DFT results

[HSE06 on r2SCAN geometries] amorphous In-Zn oxide (In:Zn = 2:1), H atom (neighbours In at 1.91 Å (which has 5 O), In at 1.92 Å (5 O); nearest O at 2.46 and 2.51 Å) at interstitial H (charge -1; as H on metal; nearest metals In at 1.9 Å, In at 1.9 Å, In at 3.0 Å, In at 3.1 Å and In at 3.4 Å) (remark: such values missed their lab check, which had only other elements; a learned potential made the glass; the structure isn't a minimum in HSE06; usually not the lowest form at this charge): quadrupole coupling C_Q of ²H = 0.038 MHz, field-gradient asymmetry η = 0.65
[LAK on r2SCAN geometries] amorphous InGaZnO4 of low density (5.24 g/cm³), H atom (neighbours Zn at 1.73 Å (which has 3 O), In at 1.90 Å (4 O); nearest O at 2.63 and 2.94 Å) at an O vacancy holding one H (charge +1; as H on metal; the missing O was bonded to 1 In, 1 Ga and 1 Zn; nearest metals In at 2.1 Å, Zn at 2.4 Å, Ga at 3.3 Å, In at 3.5 Å and Zn at 3.7 Å) (remark: such values missed their lab check, which had only other elements; a learned potential made the glass; includes a lasting rearrangement of the glass): quadrupole coupling C_Q of ²H = 0.051 MHz, field-gradient asymmetry η = 0.46
[r2SCAN] amorphous In-Ga-Zn oxide (In:Ga:Zn = 1:4:1), H atom (neighbours Ga at 1.56 Å (which has 3 O); nearest O at 2.76 and 2.77 Å) at an O vacancy holding two H (charge +2; as one H on metal and a hydroxyl; the missing O was bonded to 3 Ga; nearest metals Ga at 1.8 Å, Ga at 2.4 Å, Ga at 2.8 Å, Ga at 2.9 Å and Ga at 3.1 Å) (remark: such values missed their lab check, which had only other elements; a learned potential made the glass): quadrupole coupling C_Q of ²H = 0.076 MHz, field-gradient asymmetry η = 0.05
[HSE06 on r2SCAN geometries] amorphous In-Ga-O with In:Ga = 1:5, H atom (of a hydroxyl; nearest O at 0.979 and 1.86 Å; its O has Ga at 2.00 Å (which has 4 O), In at 2.05 Å (6 O)) at interstitial H (charge -1; as a hydroxyl; nearest metals Ga at 2.5 Å, In at 2.6 Å, Ga at 2.7 Å, Ga at 3.0 Å and Ga at 3.1 Å) (remark: such values missed their lab check, which had only other elements; a learned potential made the glass; metals trap two of the electrons, and in HSE06 such forms are almost never as stable as charge +1): quadrupole coupling C_Q of ²H = 0.249 MHz, field-gradient asymmetry η = 0.06
[HSE06 on r2SCAN geometries] a-InGaZnO (In:Ga:Zn = 5:1:3), H atom (of a hydroxyl; nearest O at 1.000 and 1.63 Å; its O has In at 2.21 Å (which has 6 O), In at 2.25 Å (5 O), In at 2.37 Å (6 O)) at interstitial H (charge +1; as a hydroxyl; nearest metals Zn at 2.3 Å, In at 2.6 Å, In at 2.7 Å, In at 2.8 Å and In at 2.9 Å) (remark: such values missed their lab check, which had only other elements; a learned potential made the glass): quadrupole coupling C_Q of ²H = 0.193 MHz, field-gradient asymmetry η = 0.05
[HSE06 on r2SCAN geometries] a-InGaZnO (In:Ga:Zn = 4:2:3), H atom (of a hydroxyl; nearest O at 0.999 and 1.67 Å; its O has Ga at 1.87 Å (which has 4 O), Zn at 1.96 Å (4 O)) at interstitial H (charge -1; as a hydroxyl; nearest metals Ga at 2.4 Å, Zn at 2.6 Å, Zn at 2.8 Å, In at 2.9 Å and Ga at 3.0 Å) (remark: such values missed their lab check, which had only other elements; a learned potential made the glass; metals trap two of the electrons, and in HSE06 such forms are almost never as stable as charge +1): quadrupole coupling C_Q of ²H = 0.195 MHz, field-gradient asymmetry η = 0.09
[r2SCAN] amorphous In-Zn oxide (In:Zn = 1:5), H atom (of a hydroxyl; nearest O at 0.968 and 2.65 Å; its O has Zn at 1.98 Å (which has 4 O), Zn at 2.00 Å (4 O), Zn at 2.13 Å (4 O)) at interstitial H (charge +1; as a hydroxyl; nearest metals Zn at 2.5 Å, Zn at 2.5 Å, Zn at 2.6 Å, Zn at 2.7 Å and Zn at 2.8 Å) (remark: such values missed their lab check, which had only other elements; a learned potential made the glass; includes a lasting rearrangement of the glass): quadrupole coupling C_Q of ²H = 0.299 MHz, field-gradient asymmetry η = 0.01
[LAK on r2SCAN geometries] amorphous In-Ga-Zn oxide (In:Ga:Zn = 1:3:6), H atom (neighbours Zn at 1.63 Å (which has 4 O), Zn at 1.71 Å (4 O); nearest O at 2.42 and 2.54 Å) at interstitial H (charge -1; as H on metal; nearest metals Zn at 1.6 Å, Zn at 1.7 Å, Ga at 2.3 Å, Zn at 2.8 Å and In at 3.1 Å) (remark: such values missed their lab check, which had only other elements; a learned potential made the glass; usually not the lowest form at this charge): quadrupole coupling C_Q of ²H = 0.072 MHz, field-gradient asymmetry η = 0.14
[HSE06 on r2SCAN geometries] a-InGaZnO (In:Ga:Zn = 2:1:3), H atom (neighbours Zn at 1.62 Å (which has 3 O), In at 2.05 Å (4 O); nearest O at 2.63 and 2.83 Å) at an O vacancy holding one H (charge -1; as H on metal; the missing O was bonded to 2 In, 1 Ga and 1 Zn; nearest metals In at 2.1 Å, Zn at 2.1 Å, Ga at 2.1 Å, In at 2.2 Å and Zn at 3.3 Å) (remark: such values missed their lab check, which had only other elements; a learned potential made the glass; metals trap two of the electrons, and in HSE06 such forms are almost never as stable as charge +1; includes a lasting rearrangement of the glass): quadrupole coupling C_Q of ²H = 0.068 MHz, field-gradient asymmetry η = 0.22
[HSE06 on r2SCAN geometries] a-InGaZnO (In:Ga:Zn = 1:1:4), H atom (neighbours Zn at 1.64 Å (which has 3 O), Zn at 1.73 Å (3 O); nearest O at 2.80 and 2.86 Å) at an O vacancy holding one H (charge +1; as H on metal; the missing O was bonded to 4 Zn; nearest metals Zn at 2.1 Å, Zn at 2.3 Å, Zn at 2.4 Å, Zn at 2.6 Å and Zn at 3.3 Å) (remark: such values missed their lab check, which had only other elements; a learned potential made the glass; includes a lasting rearrangement of the glass): quadrupole coupling C_Q of ²H = 0.058 MHz, field-gradient asymmetry η = 0.51
[HSE06 on r2SCAN geometries] a-InGaZnO (In:Ga:Zn = 2:1:2), H atom (neighbours Ga at 1.69 Å (which has 4 O), Zn at 1.69 Å (4 O); nearest O at 2.53 and 2.72 Å) at an O vacancy holding two H (charge 0; as two H on metals; the missing O was bonded to 2 In, 1 Ga and 1 Zn; nearest metals Zn at 1.9 Å, In at 2.2 Å, Ga at 2.3 Å, In at 2.6 Å and Zn at 3.1 Å) (remark: such values missed their lab check, which had only other elements; a learned potential made the glass; includes a lasting rearrangement of the glass): quadrupole coupling C_Q of ²H = 0.084 MHz, field-gradient asymmetry η = 0.13
[LAK on r2SCAN geometries] a-InGaZnO (In:Ga:Zn = 2:1:1), H atom (of a hydroxyl; nearest O at 0.978 and 2.18 Å; its O has Zn at 2.06 Å (which has 4 O), In at 2.23 Å (5 O), In at 2.42 Å (6 O)) at interstitial H (charge +1; as a hydroxyl; nearest metals Zn at 2.5 Å, In at 2.7 Å, In at 2.8 Å, In at 3.2 Å and In at 3.2 Å) (remark: such values missed their lab check, which had only other elements; a learned potential made the glass): quadrupole coupling C_Q of ²H = 0.259 MHz, field-gradient asymmetry η = 0.04